DFT results

clean (001) surface of monoclinic WO3, ordered monolayer of the carboxylic acid C12H24O3 (R-COOH → RCOO* + H*, R = 11-hydroxyundecyl, H* on a surface anion), 1.84 molecules/nm², 1 per cell by rev-vdW-DF2 (remark: protons moved, so the layer isn't quite the equation's product) => number of gauche defects in the chains 0 per cell, number of adsorbate–surface bonds averaged over the molecules 1 per molecule, adsorbate–substrate bond distance r(O–W) 2.17 Å
monoclinic HfO2 (space group P2_1/c, no. 14), As substitutional on Hf, charge 0, spin 1/2, about C1 symmetry, nucleus: O with 1 As at 1.80 Å and 2 Hf at 2.16 to 2.21 Å, 1.8 Å from the atom with the most spin by HSE06 (remark: this charge is never the stable one) => oxygen-17 hyperfine interaction tensor eigenvalue closest to zero -26.6 MHz, intermediate-magnitude principal value of the ¹⁷O hyperfine tensor -27.2 MHz, largest-magnitude principal value of the ¹⁷O hyperfine tensor -77.9 MHz, A_iso^core(¹⁷O) 13.3 MHz
TMS-capped α-cristobalite SiO2(101) (2.4 OTMS/nm², 2.4 OH/nm²), etch step (*O)Si(CH3)3 + HCl(g) → *OH + SiCl(CH3)3(g) (HCl breaking the last Si-O back bond), 1.63 nm^2 surface supercell by r²SCAN+rVV10 => silicon-chlorine distance in the transition-state geometry, for the bond that forms 2.60 Å, oxygen-hydrogen distance in the transition-state geometry, for the bond that forms 1.04 Å, Cl-H separation at the saddle point (bond broken in the reaction) 1.78 Å, Si-O separation at the saddle point (bond broken in the reaction) 2.01 Å, lower bound on the imaginary-mode wavenumber of the transition state 144 cm⁻¹
F⁻-induced Ge–Si bond scission in the SiGe model cluster GeH(SiH3)2-SiH3 in water, adduct-free direct pathway, 1 M etchant, 3 added explicit waters by LC-ωPBE-D3(BJ)/SMD//B3LYP-D4 (remark: this method missed its lab check; ωB97M-V's barriers for Ge and SiGe are far above those from measured etch rates) => ΔG‡ at 25 °C (maximum rise in G from the reactants or any prior minimum) 193.1 kJ/mol, per-bond log10 TST rate (rate in s⁻¹) for 1 M etchant at T = 25 °C -21.0
Au7Rb3 (space group Cmmm, no. 65), after r2SCAN structural relaxation, unit cell with a < c < b by r²SCAN + spin-orbit coupling => ρ₀λ product along a (constant mean free path approximation) 70.8 ×10⁻¹⁶ Ω m², (ρ₀λ)_b, constant mean free path 55.0 ×10⁻¹⁶ Ω m², ρλ along the c axis at constant λ 21.3 ×10⁻¹⁶ Ω m², ratio λ/⟨σ⟩ of mean free path to direction-averaged conductivity (constant λ) 37.9 ×10⁻¹⁶ Ω m²
C(CH2CH3)CH2CH2CHCH ring adsorbed on Al/Co-terminated CoAl(110) by RPBE//rev-vdW-DF2 (remark: the same calculation in rev-vdW-DF2 missed its lab check) => formation energy ΔE_f with respect to gaseous CH4 and H2 7.53 eV
step in which adsorbed CHCHCO and adsorbed O react to give adsorbed CCHCO and adsorbed OH on Co(0001) by optB88-vdW//rev-vdW-DF2 (remark: the same calculation in rev-vdW-DF2 missed its lab check) => reaction barrier referenced to the separately adsorbed reactants 1.29 eV
Ga2O3 with an amorphous structure, Ga atom (bonded to 5 O; 2.79 Å from the defect) at interstitial H (charge +1; as a hydroxyl; nearest metals Ga at 2.5 Å, Ga at 2.7 Å, Ga at 2.8 Å, Ga at 2.8 Å and Ga at 2.8 Å) by HSE06 on r²SCAN geometries (remark: such values missed their lab check; a learned potential made the glass) => ⁷¹Ga C_Q -16.0 MHz
ZrO2 in the polar orthorhombic phase (space group Pca2_1, No. 29) with uncompensated V_O on 6.25% of O sites, zero stress, Zr32O60 supercell, single domain, axis 1 ∥ long axis, axis 3 ∥ P (fluorite reference) by HSE06 (remark: not checked against measurements) => elastic stiffness C44 88 GPa, elastic stiffness C55 84 GPa, elastic stiffness C66 123 GPa
tin-doped tetragonal-phase ZrO2 (P42/nmc), doping level 6.25% of cation sites, cell and ions relaxed to zero stress, single Zr30Sn2O64 SQS cell by r²SCAN+rVV10 => density 6.157 g/cm³, effective polar phonon frequency ω_eff 198 cm⁻¹
Me3Al adsorbed on Si(100)-(2×1) terminated by one H on each dimer atom, molecular adsorbate, areal density 0.85 nm⁻² by r²SCAN+rVV10 => sum of the net atomic Bader charges over the adsorbate 0.00 e, adsorption-induced vacuum level shift 0.24 eV
clean TiN(100), reaction SiMe2(nBu)(NMe2) → C8H20NSi* + H* (by C-H scission, with the H going to the surface's N; SiMe2(nBu)(NMe2) = butyl(dimethylamino)dimethylsilane), simulation cell cross-section 1.16 nm² by optB88-vdW//r²SCAN+rVV10 (remark: not checked against measurements) => reaction energy before product desorption, relative to the separated reactants -0.60 eV
clean RuAl(110), C atom (in C4F3; bonded to 2 F and C) of reacted hexafluorobutadiene (split into 3 × F (on Al and Ru) and C4F3 (on Al and Ru)), θ = 1.00 nm⁻² by RPBE ΔSCF on r²SCAN+rVV10 geometries (remark: not checked against measurements; other products may be lower) => ΔBE(C 1s) vs. C bonded to 2 F and C in C4F6(g) after adding Φ of the adsorbate-free surface -3.24 eV
rutile SnO2 (space group P4_2/mnm, no. 136), complex formed by a Sb substitutional on Sn and an Al substitutional on Sn, charge 0, atom: O with 1 Sb at 1.99 Å, 1 Al at 2.02 Å and 1 Sn at 2.09 Å, 2.0 Å from the defect by HSE06 ΔSCF on r²SCAN geometries (remark: such values missed their lab check) => ΔE_B(O 1s) relative to the perfect crystal 0.08 eV
hydroxylated monoclinic ZrO2(-111), with 4.5 bridging OH per nm², reaction C4H9S* + H2O → BuSH + OH* at a full inhibitor layer of butanethiol (bound by BuSH + OH* → C4H9S* + H2O; 3.0 per nm²), 1.33 nm² cell by rev-vdW-DF2//r²SCAN+rVV10 (remark: r2SCAN+rVV10 missed its lab check on layers' densities and losses) => energy barrier with respect to the adsorbed state 0.57 eV, transition-state energy relative to the separated reactants -0.22 eV, reaction energy before product desorption, relative to the separated reactants -0.42 eV, reaction energy from the separated reactants to the separated products 0.51 eV, energy of desorption of the volatile product 0.93 eV
amorphous In-Ga-Zn oxide (In:Ga:Zn = 1:3:2), Ga atom (with a share of the trapped electrons; neighbours O at 1.90, 1.92 and 1.93 Å; nearest metal Ga at 2.57 Å; 1.55 Å from the defect) at an O vacancy (charge 0; the missing O was bonded to 2 Ga and 1 Zn; nearest metals Ga at 1.5 Å, Ga at 1.8 Å, Zn at 2.7 Å, Ga at 3.4 Å and Zn at 3.5 Å) by r2SCAN (remark: a learned potential made the glass) => defect-induced increase in the s-electron population of the atom's sphere 0.07
ZnGaInO4 (space group P2/m, no. 10), Al substitutional on Ga, Ga and Zn ordered in rows, charge 0, atom: Zn with 5 O at 1.97 to 2.38 Å, 3.2 Å from the defect by r2SCAN => net Bader charge on Zn in the ground state 1.33 e, Δq_Bader(Zn) relative to the pristine bulk 0.00 e
AlH(CH3)I adsorbed on Al/Sc-terminated Al3Sc(111) by rev-vdW-DF2 (remark: some starts fell apart, so it may be short-lived) => carbon–hydrogen bond length in the adsorbate 1.10 Å, aluminum–hydrogen bond length in the adsorbate 1.89 Å, aluminum–iodine bond length in the adsorbate 2.69 Å
the gas-phase dissociative electron attachment e⁻ + InBr3(thf) → InBr2(thf) + Br⁻, thf: tetrahydrofuran by ωB97M-V//ωB97X-D3(BJ) (remark: not checked against measurements) => thermochemical threshold at 0 K 0.16 eV
hydroxylated α-Al2O3(0001), with 15.3 bridging OH per nm², reaction O-H* + GaEt3 → O-GaEt2* + C2H6 (first ligand exchange), 1.37 nm² cell by RPBE//r²SCAN+rVV10 (remark: r2SCAN+rVV10 missed its lab check on barriers; a higher saddle may lie on the way; a lower path may exist) => activation energy with respect to the adsorbed reactant 1.38 eV, transition-state energy relative to the separated reactants 1.79 eV, E_a,rev (from adsorbed products) 2.16 eV, overall activation energy, largest rise from any state to a later one, with desorption included 1.79 eV
amorphous Si3N4 with 4.3 NH2 and 4.3 NH per nm², reaction N-H* + WF6 → N-WF5* + HF at a full inhibitor layer of acetic acid (bound by AcOH + NH2* → C2H3O2* + NH3; 4.3 per nm²), less one molecule per cell,, 1.16 nm² cell by r²SCAN+rVV10 (remark: one patch of a glass that a learned potential made; the slab has a lower form) => d_TS(W–N), reacting atoms 2.01 Å, shorter of the two N-H distances involved in the reaction at the transition state 1.42 Å, longer forming-or-breaking N-H distance at the TS 2.88 Å, d_TS(W–F), reacting atoms 2.26 Å, d_TS(H–F), reacting atoms 1.06 Å
ZrO2 in the tetragonal P42/nmc structure with Al replacing 18.8% of the cations, charge-balanced by vacancies on 4.69% of the O sites, cell and ions relaxed to zero stress, single Zr26Al6O61 SQS cell by r2SCAN (remark: the same calculation in r2SCAN+rVV10 missed its lab check; the polar phase is strongly distorted; the tetragonal cell is distorted, and is tetragonal only on average) => energy difference from the polar Pca2_1 phase, E − E(Pca2_1) -84.4 meV per formula unit
In2Ca4N (space group I4_1/amd, no. 141), at the r2SCAN equilibrium geometry by r²SCAN + spin-orbit coupling => average carrier speed at the Fermi level 4.94 ×10⁵ m/s
SiH3N(CH3)2 + HCl → SiH3Cl + HN(CH3)2 (gas-phase protonolysis) by transition-state theory with Eckart tunneling on PW6B95-D3(BJ)//ωB97X-D3(BJ) (remark: the same calculation in ωB97M-V missed its lab check on rates; overstated, as the saddle lies below the reactants) => log₁₀[k_∞(100 °C)/(cm³ molec⁻¹ s⁻¹)] -11.8, log₁₀[k_∞(200 °C)/(cm³ molec⁻¹ s⁻¹)] -12.3, log₁₀[k_∞(300 °C)/(cm³ molec⁻¹ s⁻¹)] -12.5, log₁₀[k_∞(400 °C)/(cm³ molec⁻¹ s⁻¹)] -12.7
gaseous GaH2I, name: dihydridoiodogallium by ωB97M-V//ωB97X-D3(BJ) => cation relaxation energy (E_relaxed − E_neutral geometry) -0.26 eV, anion relaxation energy (E_relaxed − E_neutral geometry) -0.55 eV
decomposition of adsorbed CHCHCCH to adsorbed CHCHC and adsorbed CH on the Rh(111) surface by RPBE//rev-vdW-DF2 => activation energy (E_a) relative to the adsorbed reactant state 1.25 eV
interstitial hydrogen in amorphous indium gallium oxide (In:Ga = 1:5), averaged over 5 sites with the hydroxyl O coordinated by 2 In and 1 Ga, E_F at the CBM, referenced to ½H2 by HSE06 (remark: a learned potential made the glass; not checked against measurements) => formation energy of the defect in the +1 charge state -0.02 eV
a-InGaZnO (In:Ga:Zn = 4:2:3) with one O atom replaced by N, net defect charge -1, nitrogen as nitride, bound to zinc at 1.90 Å and to three indium atoms at 2.07, 2.17 and 2.43 Å by r2SCAN (remark: a learned potential made the glass) => highest harmonic frequency from a partial Hessian of the defect atoms only 620 cm⁻¹, net atomic charge of that N from Bader analysis -1.51 e
zinc-blende AlP, W substitutional on Al by DD-RSH-CAM => spectral width of the emission at T = 300 K (h⁺ capture, initial q = 0) 0.29 eV
the reaction N2H4* → 2 NH2* on Ru(0001) precovered with 1.9 (Cp) per nm², 1.59 nm² cell by harmonic transition-state theory on r²SCAN+rVV10//rev-vdW-DF2 (remark: the same calculation in rev-vdW-DF2 missed its lab check on clean surfaces' barriers; any barrier to entering the layer is left out) => common logarithm of the reaction probability per surface collision from the gas phase at 300 °C, layer blocking not included 0.0
gas-phase ion-pair formation e⁻ + GeMe2 → GeMe⁺ + CH3⁻ + e⁻ by r²SCAN-D4//ωB97X-D3(BJ) (remark: not checked against measurements; a structure keeps a stray imaginary mode) => thermochemical threshold at 0 K 9.78 eV
single Si vacancy in the near-interface region of Si3N4 on (001)-oriented Si, site with 4 bonded Si neighbours, 9.3 Å into Si from interface 2 by HSE06 (remark: one site in one model) => net spin polarization N↑ − N↓ in charge state -2 0.00 μ_B, closest Si–Si distance across the vacancy at charge -2 2.60 Å